Computed values

CaTi2WO8 (space group C2/m), (100) surface, 10.5 Å film
functional: r2SCAN
calculated band gap: 2.06 eV